First-principles data

Q: What does r2SCAN-L give for Ir2ZnGa (space group P4/mmm, tetragonal) (in the Ir2ZnAl lattice)?
A: The theoretical energy gap is 0.00 eV.

Task: estimate the PBEsol+DMFT result for CdMn2ZrO6 (space group R3, rhombohedral).
Answer: theoretical energy gap 2.73 eV